DFT results

## RbCo₃O₆ (0 1 0) surface in C2/m, 8.4 Å thick film
DFT-HSE06 results
calculated band gap Eg: 2.0 eV

## Ag2Cu5Al5 in P3m1
SG4 results
D(E) averaged from about 0.4 eV below to about 0.4 eV above EF: 0.313 states/eV per atom